Computed values

[HISS] α-Al2O3, As_O center, spin magnetic moments of 0 and 1 μB in charge states +3 and +2, respectively, metastable in charge state +2 (remark: it has rearranged away from the named sites; one charge is never the lowest (negative U); from an extrapolated curve; such barriers missed their lab check, and real ones can be far lower): classical capture barrier from the configuration-coordinate curves (electron capture at charge +3) = 0.91 eV
[HISS] 4H-SiC (P63mc), interstitial Ru, net spin 0 μB at charge 0 and 1 μB at charge -1 (remark: one charge is never the lowest (negative U); such barriers missed their lab check, and real ones can be far lower): classical capture barrier from the configuration-coordinate curves (electron capture at charge 0) = 0.05 eV, Marcus capture barrier (electron capture at charge 0) = 0.04 eV, Marcus capture barrier (hole capture at charge -1) = 1.11 eV
[HISS] Si, C_i center, M_tot = 1 μ_B at q = +1, M_tot = 0 μ_B at q = 0 (remark: such barriers missed their lab check, and real ones can be far lower): classical capture barrier from the configuration-coordinate curves (electron capture at charge +1) = 1.07 eV, Marcus capture barrier (electron capture at charge +1) = 1.07 eV, classical capture barrier from the configuration-coordinate curves (hole capture at charge 0) = 0.34 eV, Marcus capture barrier (hole capture at charge 0) = 0.26 eV
[DD-r2SCAN] monoclinic HfO2 (No. 14), Fe_i center, M_tot = 3 μ_B at q = +3, M_tot = 4 μ_B at q = +2 (remark: a lower electronic state was found; the host also self-traps holes; such barriers missed their lab check, and real ones can be far lower): classical capture barrier from the configuration-coordinate curves (hole capture at charge +2) = 0.12 eV, Marcus capture barrier (hole capture at charge +2) = 0.09 eV